Ag₂YInSe₄ [I-4, tetragonal] by PBE0@PBE -> calculated lowest direct bandgap 2.724 eV
Cu₂CdZrSe₄ [I-42m, tetragonal] by GGA-PBEsol -> calculated lowest direct bandgap 0.787 eV